Task: estimate the optB88-vdW//r2SCAN+rVV10 result for the reaction [C6H17N2Si]* + HfCpCl3 → Cl* + [C6H17N2Si]Hf(C5H5)Cl2* (HfCpCl3 = trichloro(cyclopentadienyl)hafnium) at a full inhibitor layer of bis(dimethylamino)dimethylsilane (bound by SiMe2(NMe2)2 → SiC6H17N2* + ½ H2; 1.9 per nm²) on Ru (0001), bare (simulation cell cross-section 1.57 nm²) (remark: not checked against measurements; from a constrained structure, not a true saddle).
Answer: saddle-point energy relative to the isolated reactants 0.56 eV and E_a from the adsorbed state 1.30 eV

Task: estimate the r2SCAN on HSE06 geometries result for the H interstitial complexed with the H interstitial in quartz (silica) [No. 154] (charge -1, spin 1/2, about C2 symmetry, nucleus: O with 2 Si at 1.58 to 1.69 Å, 2.61 Å from the atom with the most spin, mean of 2 alike) (remark: this charge is never the stable one; in a test radical the isotropic part was over 25% off the all-electron value).
Answer: isotropic ¹⁷O HFCC -6.97 MHz and electron–nuclear dipolar coupling constant T for ¹⁷O (A∥ = A_iso + 2T) -3.87 MHz

Q: What does DD-PBE0 on HSE06 geometries give for a vacant Ga site in beta-gallium oxide [No. 12] (charge +1, spin 1, on the Ga site with 4 O at a mean 1.84 Å, about C1 symmetry, nucleus: Ga with 6 O at 1.90 to 2.12 Å, 1.97 Å from the atom with the most spin) (remark: a lower, rearranged state exists; the state is in doubt; the isotropic part lacks core polarization)?
A: The Fermi contact term for ⁶⁹Ga is -41.3 MHz and the b(⁶⁹Ga) (axial hf term, A∥ = a + 2b) is -0.47 MHz.

Q: What does DFT-PBEsol give for wurtzite GaN doped with 8.33% In on the cation sites ((0001) film, +1% biaxial strain, one Ga₄₄In₄N₄₈ SQS, single-domain) (remark: not checked against measurements)?
A: The e33 is 0.91 C/m2, the e31 is -0.35 C/m2, the e15 is -0.25 C/m2 and the piezoelectric modulus e31,f of a laterally clamped film is -0.59 C/m2.

Task: estimate the transition-state theory on ωB97M-V//r2SCAN+rVV10 result for the reaction O-[C4H12NSi]* + HfCl4 → O-HfCl3* + [C4H12NSi]Cl at a full inhibitor layer of bis(dimethylamino)dimethylsilane (bound by SiMe2(NMe2)2 + H* → SiC4H12N* + C2H7N; 2.0 per nm²) on beta-Si₃N₄ (0001) with 6.0 OH and 6.0 NH groups per nm² (A = 1.50 nm², P = 10 Pa) (remark: not checked against measurements; the slab has a lower form; with estimated vibrations).
Answer: log10 k_fwd (k_fwd in s⁻¹, adsorbed reactant) at 250 °C -9.2

Task: estimate the optB88-vdW//rev-vdW-DF2 result for the reaction SiF3* → SiF2* + F* on Ru/Si-terminated CsCl-type RuSi(110) (remark: the same calculation in rev-vdW-DF2 missed its lab check).
Answer: activation energy from the adsorbed reactant 0.81 eV

Q: What does r2SCAN+rVV10 give for the reaction SiMe3(NMe2) → C5H14NSi* + H* (by C-H scission, with the H going to the surface's N; SiMe3(NMe2) = (dimethylamino)trimethylsilane) on bare TiN(100) (1.16 nm² cell) (remark: this method missed its lab check on barriers)?
A: The E_a from the adsorbed state is 1.10 eV and the saddle-point energy relative to the isolated reactants is -0.11 eV.

Q: What does DFT-PBEsol give for the step along [011] on the (100) surface of Rh (rhodium) [No. 225] (one atomic layer in height, derived from (11 -1 1) without reconstruction, steps separated by terraces of width 14.7 Å) (remark: such dipoles came out smaller than the few measured ones)?
A: The step-edge dipole p_step per unit cell along the step (positive if the work function drops) is 0.108 D.

Task: estimate the DFT-r2SCAN result for LuRu₃B₂ [No. 191] (remark: not checked against measurements; the lattice has imaginary phonons at 295 K in one or more functionals).
Answer: total Fermi surface area, summed over both spins 27.4 Å⁻², ⟨v_F⟩ 4.66 ×10⁵ m/s and DOS at E_F 0.578 states/(eV atom)

Task: estimate the ωB97M-V//ωB97X-D3(BJ) result for the SiFClI⁺ + H + 2e⁻ channel in electron ionization of gaseous SiHFClI (remark: not checked against measurements).
Answer: thermodynamic threshold energy at 0 K 11.63 eV

Q: What does DFT-r2SCAN give for the Al-O pair (Al on Cu's site and interstitial O) in Cu (copper) [No. 225] (supercell with 108 lattice sites) (remark: not checked against measurements; only an order of magnitude, with no vibrational entropy)?
A: The log10 of the equilibrium association constant K = [XY]/([X][Y]) in dilute solution at 100 °C (pair and free-solute concentrations per host atom) is 9.7 and the log10 of the equilibrium association constant K = [XY]/([X][Y]) in dilute solution at 400 °C (pair and free-solute concentrations per host atom) is 5.7.

Task: estimate the DFT-r2SCAN result for a single N-for-O substitution in a low-density model of amorphous InGaZnO₄ at 5.24 g/cm³ (averaged over sites) (remark: a learned potential made the glass; not checked against measurements, and a related check on crystals missed).
Answer: ε(1+/1−) − E_v 0.53 eV

Q: What does ωB97M-V//PBE0-D3(BJ) give for the gas-phase reaction Cu(iPr-fmd)2 → Cu(iPr-fmd) + iPr-fmd (iPr-fmd: N,N'-diisopropylformamidinato) (remark: not checked against measurements)?
A: The bond dissociation enthalpy at 298 K is 260.1 kJ/mol, the ΔG (298 K, 1 bar) is 195 kJ/mol, the ΔG (500 K, 1 bar) is 150 kJ/mol and the ΔG (700 K, 1 bar) is 105 kJ/mol.

Q: What does ωB97M-V//ωB97X-D3(BJ) give for gaseous Rh(OH)3 (name: trihydroxorhodium)?
A: The cation relaxation energy (E_relaxed − E_neutral geometry) is -0.26 eV and the energy of the optimised anion relative to the vertically formed anion is -1.28 eV.

Q: What does RPBE on r2SCAN geometries give for Al_Ir in a-Ir₄₅Ta₅₅ (averaged over sites) (remark: the same calculation in r2SCAN missed its lab check; a learned potential made the glass; only 2 sites gave a value; sites were chosen for an easy hop of the host's atom)?
A: The difference in vacancy-mediated diffusion activation energy from Ir self-diffusion, taken as barrier difference less vacancy binding energy is 0.16 eV.

Q: What does ωB97M-V//ωB97X-D3(BJ) give for gaseous RhHCl2 (name: dichlorohydridorhodium) (remark: a ground state's spin is unsure)?
A: The cation energy change on optimisation from the neutral molecule's geometry (cation isomerises) is -1.33 eV and the energy of the optimised anion relative to the vertically formed anion is -0.16 eV.

Task: estimate the PBE0-D3(BJ)//ωB97X-D3(BJ) result for the gas-phase reaction Si(OCH3)3(CH2CH2CH3) + SiF(OH)(OSiH3)2 → Si(OCH3)2(CH2CH2CH3)(OSiF(OSiH3)2) + CH3OH (second reactant: a molecular model of a silanol beside a fluoride; surface modeled: silica) (remark: not checked against measurements).
Answer: enthalpy change of the reaction at 298 K -38.6 kJ/mol

Q: What does r2SCAN + SOC + Boltzmann transport with a constant mean free path give for LaNi2Sn2 [I4/mmm] (r2SCAN structure) (remark: the same calculation in r2SCAN missed its lab check)?
A: The apparent Hall density at T = 295 K based on the magnitude of the average R_H is 3.95 ×10²² cm⁻³ and the Hall mobility at 295 K normalized to a 1 nm mean free path is 1.27 cm²/Vs.

Task: estimate the DFT-r2SCAN result for wurtzite Al₀.₆₇Sc₀.₃₃N doped with 8.33% B on the cation sites ((0001) thin film under -2% biaxial strain, one quasirandom Al₂₈Sc₁₆B₄N₄₈ supercell) (remark: not checked against measurements).
Answer: a lattice parameter 3.182 Å and cell parameter c 5.057 Å

Task: estimate the PBE0-D3(BJ)//ωB97X-D3(BJ) result for gas-phase AlH(NH₂)₂ fragmentation yielding AlH(NH₂) and NH₂ (remark: not checked against measurements).
Answer: bond dissociation energy (BDE) at 0 K 4.39 eV

Q: What does B3LYP-D4/C-PCM with no outer waters give for [Fe(OH)₄]²⁻(aq) (tetrahedral, quintet)?
A: The r(Fe-OH) is 2.023 Å.

Q: What does PBEsol on r2SCAN geometries give for slip by 1/3[1-100] on (0001) in Re [P63/mmc] (under 3% tensile strain along the plane's normal, counting the work against that constant stress) (remark: not checked against measurements; the crystal is soft or unstable, so it depends on the cell's height)?
A: The unstable stacking fault energy γ_usf with relaxation only normal to the slip plane is 629 mJ/m² and the generalized stacking fault energy (GSFE) at the end of the slip path, relaxed only normal to the fault plane is 197 mJ/m².

Task: estimate the binary-encounter-Bethe (BEB) theory on Hartree-Fock orbitals with an ωB97M-V threshold result for gaseous RuH(CO)2 (name: dicarbonylhydridoruthenium) (remark: not checked against measurements; Hartree-Fock's electronic state may differ from DFT's).
Answer: maximum total electron-impact ionization cross section 11.5 Å² and incident electron energy at maximum ionization cross section 84 eV

Task: estimate the r2SCAN+rVV10 result for the reaction Si-N + H2 → Si-H + H-N of one molecule with one Si-N bond in a-SiCN:H with 39 at.% H (modeled as Si₃₆N₂₂C₂₈H₅₄) (single typical site: bond length 1.73 Å, Si under attack with 2 N and 2 C neighbors, departing N with 1 H and 2 Si neighbors at 121° and 123° to the bond) (remark: not checked against measurements; the glass is a bond-switching model).
Answer: insertion energy of the intact molecule from the gas phase to a site beside the bond in the empty glass -0.05 eV

Q: What does CCSD(T)//ωB97X-D3(BJ) give for the gas-phase reaction e + BiCl → Cl⁺ + Bi + 2e (remark: not checked against measurements)?
A: The thermodynamic threshold energy at 0 K is 15.83 eV.

Q: What does ωB97M-V//r2SCAN+rVV10 give for the reaction BuSH → SBu* + H* (by S-H scission, opening one of the surface's Si-Si bonds; BuSH = butanethiol) on Si(100)-(2×1), with one H on each dimer atom (1.18 nm² cell) (remark: not checked against measurements)?
A: The reaction energy to the adsorbed products, relative to the separated reactants is -0.95 eV.

Task: estimate the ωB97X-D3(BJ) result for gaseous GaFI (name: fluoroiodogallium).
Answer: Hirshfeld partial charge on gallium 0.42 e, Hirshfeld partial charge on fluorine -0.31 e, Hirshfeld partial charge on iodine -0.11 e, Hirshfeld ρ_s(Ga) 0.65, Hirshfeld ρ_s(F) 0.08 and Hirshfeld ρ_s(I) 0.26

Q: What does binary-encounter-Bethe (BEB) theory on Hartree-Fock orbitals with an ωB97M-V threshold give for gaseous GeCl3(Me-amd) (name: trichloro(N,N'-dimethylacetamidinato)germane) (remark: not checked against measurements)?
A: The Maxwellian EII rate coefficient at kT_e = 2 eV is 5e-16 m³/s, the Maxwellian EII rate coefficient at kT_e = 3 eV is 4.3e-15 m³/s, the Maxwellian EII rate coefficient at kT_e = 5 eV is 3e-14 m³/s and the Maxwellian EII rate coefficient at kT_e = 10 eV is 1.7e-13 m³/s.

Task: estimate the r2SCAN+rVV10 result for an R-type WS₂ homobilayer with AbA BcB stacking (sites labeled bottom to top, uppercase for anions, carriers induced equally by top and bottom gates, Fermi-Dirac occupations at 300 K, frozen geometry) (remark: not checked against measurements; rough if the carriers fill a light pocket).
Answer: E_F − E_V at p = 3×10¹³ cm⁻² -76 meV, E_F − E_V at p = 1×10¹³ cm⁻² -13 meV, E_F − E_V at p = 0.3×10¹³ cm⁻² 28 meV, electron chemical potential referenced to the conduction band minimum (CBM) at n_2D = 0.3×10¹³ cm⁻² -30 meV, electron chemical potential referenced to the conduction band minimum (CBM) at n_2D = 1×10¹³ cm⁻² 3 meV and electron chemical potential referenced to the conduction band minimum (CBM) at n_2D = 3×10¹³ cm⁻² 34 meV

Q: What does DFT-r2SCAN give for Cl substituting for Si at the B20 CoSi(001)/O-terminated α-quartz SiO₂(0001) coincidence interface (area per solute 1.54 nm², supercell with 8:7 surface cells, rotation angle 0°, in-plane strains in SiO₂ of 2.9% and 1.8%) (remark: this method missed its lab check; an idealized interface, with no sites tried inside the SiO2; the partner has distorted; the host has moments that may be an artifact; the interface was relaxed in a higher electronic state; a lower, rearranged form isn't counted; the conductor would break within itself first; the fracture surfaces are metastable; the bare oxygen-rich face may have a lower form)?
A: The ΔW_sep per solute atom (Rice-Wang), solute on the CoSi fracture surface, negative for embrittlement is -1.72 eV and the change in work of separation per unit area, solute on the CoSi fracture surface is -0.18 J/m2.

Task: estimate the r2SCAN ΔSCF on r2SCAN+rVV10 geometries result for an O atom (in HHfI2O; bonded to H and Hf, and to Hf of the surface) of the adsorbed product of the step O-HfI3* + H2O → O-HfI2(OH)* + HI (earlier: HfI4 binds at O-H and loses I as HI) on hydroxylated monoclinic HfO₂(-111) surface (2.3 terminal OH/nm², 2.3 bridging OH/nm²) (surface concentration Γ = 0.76 nm⁻²) (remark: not checked against measurements; the product may have lower forms).
Answer: E_B(O 1s) − E_B(O 1s of O bonded to 2 H in gas-phase H₂O) -2.98 eV, O 1s XPS shift due to initial-state effects, relative to O with 2 bonded H neighbors in H₂O vapor 0.42 eV and O 1s final-state shift (screening part only) vs. O bonded to 2 H in H₂O(g) -3.40 eV

Task: estimate the PBEsol on r2SCAN geometries result for In on Al's site in NiAl [Pm-3m] (remark: not checked against measurements).
Answer: In impurity formation energy, referenced to bulk In and bulk Al 1.50 eV